First-principles data

crystal & symmetry & method & remark & E_mix (ref. Ga₂VPO₈ and Ga₂NbPO₈, both P-4) [meV atom⁻¹] \\
\hline
Ga₄NbVP₂O₁₆ & I-4 & PBEsol0 & doubtful: it includes the strain energy of another functional's geometry & -0.219 \\